formula	symmetry	case	functional	remark	result
amorphous oxide of Ga and Zn in the atomic ratio 1:1	-	O atom (bonded to 2 Ga and 1 Zn; 2.87 Å from the defect) at an O vacancy (charge 0; the missing O was bonded to 2 Ga and 1 Zn; nearest metals Ga at 1.7 Å, Zn at 1.9 Å, Ga at 2.9 Å, Ga at 3.0 Å and Ga at 3.6 Å)	r2SCAN	not checked against measurements; a learned potential made the glass; includes a lasting rearrangement of the glass; with the core hole its sign may differ	initial-state O 1s binding energy relative to the average for oxygen in the defect-free film -0.10 eV; initial-state chemical shift of the O 1s XPS binding energy from the same atom's defect-free value 0.17 eV
HfO2	Pca21	C on O's site, on the O site with 3 Hf neighbours at a mean 2.10 Å, net spin 0 μB at charge 0 and 1 μB at charge -1, in a metastable form at charge -1	HISS	a lower electronic state was found; one vibration describes it poorly; the carrier changes its orbital on the way; from an extrapolated curve; such barriers missed their lab check, and real ones can be far lower	classical barrier to electron trapping by the defect in charge state 0, from configuration-coordinate curves 0.03 eV